Simulation summary

compound; space group; case; lab value; theory; CBM depth below vacuum [eV]
Hg2ZnTe3; Imm2, no. 44; (010) face, 13.8 Å thick layer; -; PBE; 4.47
6H-zinc sulphide; -; (10-10) face, 4.3 Å thick layer; ZnS (zincblende, F-43m): electron affinity = 3.9 eV; PBEsol; 4.06
ordered Ge0.5Si0.5O2; C222_1, no. 20; (110) face, 15.0 Å thick layer; -; LAK; 3.70
rutile hafnia; P4_2/mnm, no. 136; (100) face, 12.0 Å thick layer; HfO2 (phase not stated): electron affinity = 2.5 eV; PBEsol; 3.64